Calculated properties

Within optB88-vdW//rev-vdW-DF2, the reaction Ru(tmm)(CO)3* → Ru(CO)3* + tmm* on Al/Ru-terminated RuAl(110) (tmm: trimethylenemethane) (remark: the same calculation in rev-vdW-DF2 missed its lab check; DFT didn't follow the whole path) is found to have a transition-state energy referenced to the vapor-phase reactant of -2.62 eV.
AsH3 adsorbed at a hydroxylated β-Ga2O3(010) surface with 5.8 singly coordinated and 5.8 bridging OH per nm² (undissociated, 0.73 molecules/nm²) was studied in RPBE-D3//r2SCAN+rVV10 (remark: not checked against measurements), where its adsorbate binding energy E_b (more negative = stronger binding) equals -0.32 eV.
Within HSE06, the Cr_Ti defect in rutile titanium dioxide (charge -1, spin 3/2, about D2h symmetry, nucleus: Cr with 6 O at 1.98 to 2.00 Å, part of the defect and with the most spin) (remark: not checked against measurements) is found to have a ⁵³Cr quadrupolar coupling constant C_Q of -3.05 MHz and an asymmetry of the EFG tensor of 0.01.
Within HSE06 on r2SCAN geometries, an O atom (bonded to 2 In and 2 Ga; 2.73 Å from the defect) at an O vacancy holding one H (charge -1; as H on metal; the missing O was bonded to 1 In, 1 Ga and 2 Zn; nearest metals Ga at 1.8 Å, Zn at 2.1 Å, In at 2.4 Å, Zn at 2.7 Å and Ga at 3.2 Å) in a-In–Ga–Zn–O with cation ratio In:Ga:Zn = 3:2:1 (remark: such values missed their lab check; a learned potential made the glass; it may ionize in a larger cell; metals trap two of the electrons, and in HSE06 such forms are almost never as stable as charge +1) is found to have a NQCC C_Q for ¹⁷O of -3.45 MHz.
An In atom (bonded to 4 O; to 5 O without the defect; 3.40 Å from the defect) at an O vacancy (charge 0; the missing O was bonded to 1 In, 1 Ga and 1 Zn; nearest metals In at 1.3 Å, Ga at 1.7 Å, Zn at 3.2 Å, In at 3.4 Å and Zn at 3.5 Å) in a-In–Ga–Zn–O with cation ratio In:Ga:Zn = 1:2:1 was studied in LAK on r2SCAN geometries (remark: such values missed their lab check, which had only other elements; a learned potential made the glass; includes a lasting rearrangement of the glass), where its ¹¹⁵In C_Q equals -207 MHz.
Within r2SCAN, the C_O defect in HZO [Pc] (before capture: O site, 2 Hf + 2 Zr at d̄ = 2.19 Å, after capturing an electron: O site, 2 Hf + 2 Zr at d̄ = 2.19 Å, M = 0 μB (q = +4), 1 μB (q = +3), metastable at q = +3) (remark: it has rearranged away from the named sites; such values missed their lab check) is found to have a reorganization energy in charge state +4, from the optimized geometry of charge state +3 of 1.22 eV, a dimensionless Huang–Rhys coupling constant S for the defect relaxing in charge state +4 from its charge +3 geometry of 48, an effective phonon energy ħΩ in charge state +4, along the +4/+3 configuration coordinate of 21 meV and an effective phonon energy ħΩ in charge state +3, along the +4/+3 configuration coordinate of 20 meV.
Within optB86b-vdW on r2SCAN geometries, the neutral V_Nb defect in niobium disilicide [P6222] (remark: not checked against measurements) is found to have a formation energy relative to bulk Nb of 3.65 eV.
Within rev-vdW-DF2, the band of the antisymmetric C-H stretch of CH3 bonded to N (the lower in wavenumber of 2 such; 4 modes per cell) at the reacting site after the step O-SiMe3* + SiH(NMe2)3 → O-SiH(NMe2)2* + SiMe3(NMe2) (earlier: SiMe3(NMe2) binds at O-H and loses NMe2 as HNMe2) on SiO2(101) (α-cristobalite, 4.9 single silanols/nm²) (simulation cell of 1.6 nm²) (remark: not checked against measurements; the product may have lower forms) is found to have an IR band intensity per simulation cell (electric field along the surface normal) of 54 km/mol.
An O atom (neighbours Ga at 1.86 Å (which has 4 O), Zn at 2.01 Å (4 O), Zn at 2.01 Å (4 O), Zn at 2.18 Å (4 O); 2.73 Å from the defect) at an O vacancy (charge +2; the missing O was bonded to 4 Zn; nearest metals Zn at 2.1 Å, Zn at 2.4 Å, Zn at 2.5 Å, Zn at 2.9 Å and Ga at 3.0 Å) in amorphous Ga-Zn oxide (Ga:Zn = 1:2) was studied in r2SCAN with a full core hole (remark: such values missed their lab check; a learned potential made the glass; includes a lasting rearrangement of the glass), where its ΔE_onset (O K-edge XAS, relative to the same atom without the defect) equals -0.55 eV and its change in oxygen K-edge X-ray absorption centroid energy from that of the same atom without the defect equals -0.04 eV.
Li on Mg's site in MgO [Fm-3m] (charge 0, spin 1/2, about C4v symmetry, nucleus: Mg with 6 O at 2.01 to 2.21 Å, 2.21 Å from the atom with the most spin) was studied in HSE06 (remark: HSE06, which gave the structure, may spread the hole too far; the isotropic part lacks core polarization), where its ²⁵Mg isotropic hyperfine coupling constant equals 6.26 MHz and its axial component b of the ²⁵Mg hyperfine tensor (A_∥ = A_iso + 2b) equals -0.64 MHz.
Within r2SCAN + T-matrix and Boltzmann transport, the B_P defect in indium phosphide (neutral defect with 2 unpaired electrons) (remark: this method missed its lab check; leaves out scattering by the defect's spin or reorientation; rough, as it's largely extrapolated to long waves; rough, as its electronic state depends on the k-points; sensitive to a small gap between the defect's levels) is found to have a lattice thermal conductivity at 300 K for a defect concentration of 1 × 10²¹ cm⁻³ of 5.78 W m-1 K-1.
Within r2SCAN, N on P's site next to Te on P's site in zinc-blende GaP [F-43m] (charge +1) (remark: such values missed their lab check, which had only other elements; one k-point can split like atoms by about 0.3 eV) is found to have a Ga 2p XPS binding energy shift from the pristine host (initial-state approximation, one atom 1.4 Å away from the defect center) of 0.91 eV, an initial-state contribution to the Ga 2p XPS binding-energy shift from the pristine crystal, averaged over 2 atoms 2.8 Å from the defect centre of 0.75 eV, an initial-state contribution to the Ga 2p XPS binding-energy shift from the pristine crystal, averaged over 2 atoms 3.3 Å from the defect centre of 0.46 eV, a Ga 2p XPS binding energy shift from the pristine host (initial-state approximation, one atom 3.8 Å away from the defect center) of 0.61 eV, an initial-state contribution to the P 2p XPS binding-energy shift from the pristine crystal, averaged over 2 atoms 4.2 Å from the defect centre of 0.24 eV and a Ga 2p XPS binding energy shift from the pristine host (initial-state approximation, one atom 4.4 Å away from the defect center) of 0.54 eV.
Within TASK, a V_O–N complex (2 N in place of 2 O next to the vacancy) near the a-SiO2/a-InGaZnO4 interface in model 2 (1.3 Å from interface 2 on the amorphous InGaZnO4 side) (remark: one site in one model; the defect moves or rebonds away from this site; includes a wider rearrangement of the stack; an unsure charge correction; the same calculation in HSE06 missed its lab check) is found to have an ε(+5/0) − E_VBM, a-InGaZnO4 of 1.08 eV.
interstitial O in amorphous In-Ga oxide (In:Ga = 1:1) (at a site where it rests at charge 0 as a peroxide ion, with O bonded to Ga at 1.89 Å, In at 2.21 Å, and O bonded to In at 2.15 Å, Ga at 2.27 Å, In at 2.37 Å, Fermi level at the conduction band minimum, against ½O2) was studied in HSE06 (remark: a learned potential made the glass; not checked against measurements, and a related check on crystals missed; one site in one model), where its formation energy in charge state -2 equals -1.01 eV.
A C atom (bonded to H, 2 C and Mo; C-C 1.39 to 1.42 Å, C-Mo 2.42 Å; one of 5 alike) of intact adsorbed Mo(C6H6)2 on bare W(110) (coverage 0.88 per nm²) was studied in r2SCAN on r2SCAN+rVV10 geometries (remark: partly dissociated, with a bond stretched by over 18%), where its net Bader charge of the carbon atom in the ground state equals -0.06 e and its peak-to-peak variation of the initial-state carbon 1s shift among like atoms equals 0.23 eV.
Within DD-PBE0 on HSE06 geometries, the Na_Al defect in aluminum nitride (charge -1, spin 1/2, about Cs symmetry, nucleus: Na with 4 N at 2.17 to 2.22 Å, part of the defect, 2.22 Å from the atom with the most spin) is found to have a C_Q(²³Na) of 6.26 MHz and a Voronoi spin population of the atom of 0.028 electrons.
Cd on Rh's site in RhSi [Pnma] (rich limits set by the pure elements or spontaneous vacancies, ignoring other compounds) was studied in optB86b-vdW on r2SCAN geometries (remark: not checked against measurements), where its dissolution energy of Cd from bulk Cd (Rh-rich) equals 2.67 eV and its dissolution energy of Cd from bulk Cd (Si-rich) equals 1.10 eV.
Within ωB97M-V/C-PCM//B3LYP-D4, the rupture of the Si–N bond of Si(NH2)F2-N(SiH3)2 (a molecular model of silicon nitride) by the OH⁻ anion together with the N(CH3)4⁺ cation in water (1 M pre-complexed etchant, +3 explicit H2O, associative route) (remark: this method missed its lab check; in ωB97M-V/SMD it lies below a neighboring minimum, so is no barrier from that side) is found to have a Gibbs free energy change at 25 °C from the isolated reactants to the third transition state (transfer of hydrogen) of -10.2 kJ mol⁻¹.
A C atom (in C5H7O2; bonded to O and 2 C; one of 2 alike) of reacted acetylacetone (enol) (split into C5H7O2 (on Ga) and H (on N)) on clean (10-10)-oriented GaN surface (at a coverage of 1.01/nm²) was studied in PBEsol ΔSCF on r2SCAN+rVV10 geometries (remark: not checked against measurements; other products may be lower; less sure, as electrons probably drifted into a level that the hole pulls down), where its C 1s core-level shift (CLS) vs. C bonded to O and 2 C in gas-phase Hacac (C–O 1.25 Å, C–C 1.43–1.50 Å) equals -1.02 eV.
Within rev-vdW-DF2, CH2CHCH/Si-covered δ-Ni2Si(100) (b < a < c, Ni-terminated, 11.5 Si/nm²) (A = 1.05 nm²) (remark: the surface itself rearranges) is found to have a minimum adsorbate–surface C–Si distance of 1.86 Å, a maximum C-H bond length within the adsorbate of 1.11 Å and a longest C–C bond in the adsorbed species of 1.49 Å.
a 6-atom Re cluster on monolayer 1T-PtSe2 (lowest form found, unreacted with the surface) was studied in r2SCAN+rVV10 (remark: this method missed its lab check; rests on an intact structure that is metastable against reacting with the surface), where its E_b = [n E_adatom/slab − E_cluster/slab − (n − 1) E_slab]/n equals 2.86 eV, its ΔE for detaching one adatom to infinite separation on the surface equals 5.27 eV, its per-atom energy with the bulk metal as zero equals 2.91 eV, its E_bind per atom, free-atom reference (positive = stable) equals 5.05 eV and its fragmentation energy into adsorbed clusters of 3 and 3 atoms equals 6.70 eV.
The band of the skeletal bend at N bonded to two C and Ge (mixed with the Ge-N stretch of N bonded to two C and Ge; skeletal bend at Ge bonded to three Ge and N; one mode per cell) at the reacting site after the step Hf(NMe2)4 → Hf(NMe2)3* + NMe2* on pristine Ge(100) in the p(2×2) asymmetric-dimer structure (simulation cell of 1.3 nm²) was studied in r2SCAN+rVV10 (remark: the product may have lower forms), where its harmonic vibrational frequency equals 355 cm^-1 and its harmonic freq. (deuterated, H → D) equals 309 cm^-1.
Within r2SCAN, cleavage through a sheet of Al on Cu sites in the (111) plane of Cu [Fm-3m] (9.04 Al per nm² or 1 per 2 primitive cells of the plane, neutral cell, cut between atomic planes 2.06 Å apart, with Al on the relaxed surface after cleaving) is found to have an electron work function (of the face with Al) of 4.7 eV.
Within r2SCAN, Cd migration by the interstitial mechanism in Nb4N3 [I4/mmm] (remark: not checked against measurements) is found to have an in-plane migration barrier, (001) plane of 3.05 eV, an upper bound on the migration barrier for three-dimensional diffusion of 3.92 eV and a solution energy at the highest saddle point, relative to bulk Cd of 10.29 eV.
the protolytic elimination of HCl from RuH2Cl2 + H2 to form RuH3Cl in the gas phase was studied in collision-limit rate theory on ωB97M-V//ωB97X-D3(BJ) (remark: this method missed its lab check on rates; no saddle was found, and the real rate may be far lower; a species has a lower, rearranged form; the pair may lose H2 instead; needs a change of spin, so may be far slower; a species is a high-lying singlet, not what would really form), where its log10 of an upper bound on the reaction probability per collision (100 °C, singlet path, high-pressure limit) equals -12.7, its log10 of an upper bound on the reaction probability per collision (200 °C, singlet path, high-pressure limit) equals -9.9, its log10 of an upper bound on the reaction probability per collision (300 °C, singlet path, high-pressure limit) equals -8.1 and its log10 of an upper bound on the reaction probability per collision (400 °C, singlet path, high-pressure limit) equals -6.9.
the breakup of surface-bound CH2CHCH into adsorbed C2H2 and CH2 fragments on the (110) face of CoSi2 was studied in non-spin-polarized r2SCAN+rVV10//rev-vdW-DF2 in VASP (remark: the same calculation in rev-vdW-DF2 missed its lab check; these minima needn't be the lowest), where its ΔE‡_fwd relative to the local minimum adjoining the TS on the reactant side equals 0.666 eV and its reverse barrier from the local minimum just after the transition state equals 0.368 eV.
A Zn atom (bonded to 4 O; to 5 O without the defect; 2.50 Å from the defect) at an O vacancy (charge +2; the missing O was bonded to 2 In and 2 Zn; nearest metals Zn at 2.2 Å, In at 2.3 Å, In at 2.5 Å, Zn at 2.5 Å and In at 3.4 Å) in a-In–Ga–Zn–O with cation ratio In:Ga:Zn = 10:1:1 was studied in r2SCAN (remark: such values missed their lab check; a learned potential made the glass), where its zinc-67 quadrupolar coupling C_Q equals 49.9 MHz and its asymmetry η_Q of the quadrupole coupling tensor equals 0.04.
Within optB88-vdW//rev-vdW-DF2, BH2 adsorbed on Mo(321) precovered with 10.8 F per nm² (1.11 nm² cell) (remark: the same calculation in rev-vdW-DF2 missed its lab check on clean surfaces) is found to have an energy of formation from BH3(g) and H2(g) of -1.18 eV and a weakening of adsorption relative to the clean surface (positive if weaker) of 1.36 eV.
the conversion of [TeO(OH)2(H2O)2] to [Te(C2HO4)(OH)3(H2O)2] by uptake of one C2H2O4 molecule in water (ligand, in any protonation state: oxalate) was studied in ωB97M-V/SMD//B3LYP-D4 with 12 explicit outer waters (remark: not checked against measurements, and ωB97M-V/SMD's mean absolute error on binding constants is 2.5 log units), where its common logarithm of the reaction equilibrium constant at 25 °C equals 1.8 and its standard Gibbs free energy change for the reaction at 25 °C equals -10.1 kJ mol⁻¹.
A C atom (in C8H20N2Si; bonded to 3 H and C; one of 4 alike) of reacted SiH2(NEt2)2 (split into C8H20N2Si (on O and Ru) and 2 × H (on Ru)) on Ru(0001), with a quarter layer of O in hcp hollows (2×2) (coverage 0.57 per nm²) was studied in r2SCAN ΔSCF on r2SCAN+rVV10 geometries (remark: not checked against measurements; other products may be lower), where its core-level C 1s binding-energy shift (relative to C bonded to 3 H and C in gaseous SiH2(NEt2)2, after adding the adsorbate-free surface's work function) equals -0.21 eV, its initial-state part of the C 1s shift (relative to C bonded to 3 H and C in gaseous SiH2(NEt2)2, after adding the adsorbate-free surface's work function) equals 1.01 eV and its final-state (screening) part of the C 1s shift (relative to C bonded to 3 H and C in gaseous SiH2(NEt2)2, after adding the adsorbate-free surface's work function) equals -1.22 eV.
Cu on Zn's site next to Si on Zn's site in wurtzite ZnO [P63mc] (charge +2, spin 1/2, about C1 symmetry, nucleus: O with 1 Cu at 1.89 Å and 3 Zn at 1.95 to 2.03 Å, 1.89 Å from the atom with the most spin) was studied in PBEsol on HSE06 geometries, where its isotropic part of the ¹⁷O hyperfine tensor equals -8.94 MHz, its electron–nuclear dipolar coupling constant T for ¹⁷O (A∥ = A_iso + 2T) equals -14.7 MHz, its nuclear quadrupole coupling constant of ¹⁷O equals -1.40 MHz and its Voronoi spin population of the atom equals 0.089 electrons.
an extra Mn atom in organosilicate glass (SiCOH) with CH2 as a quarter of its bridges (charge +1, Fermi level at mid-gap, mean over cells' lowest sites) was studied in r2SCAN (remark: not checked against measurements; the glass is a bond-switching model), where its solution energy relative to bulk Mn equals 2.52 eV and its E_sol vs. isolated Mn atom equals -0.71 eV.